First-principles data

When orthorhombic Ca2PtGe2Si [Fmmm] is calculated with r²SCAN, the electrons per atom (filled shells, Pt 5d) is 9.2, the band centre from the Fermi level (filled shells, Pt 5d) is -3.44 eV, the electrons per atom (filled shells, Ge 4s) is 1.5, the band centre from the Fermi level (filled shells, Ge 4s) is -8.86 eV, the electrons per atom (filled shells, Ge 4p) is 3.3 and the band centre from the Fermi level (filled shells, Ge 4p) is -2.97 eV.
We ran r²SCAN on cubic PtSnSe [P213] and found that its formation energy is -0.63 eV/atom.
We ran r²SCAN on Sc5Si2Bi [I4/mcm] and found that its net spin moment (with spin-orbit coupling) is 2.11 μB per formula unit.
We ran r²SCAN+rVV10 on trigonal RbAu3Se2 [P-3m1] and found that its energy above hull is 24 meV/atom, its cohesive energy is 3.38 eV/atom, its density is 8.30 g/cm³ and its formation energy with spin-orbit coupling is -0.417 eV/atom.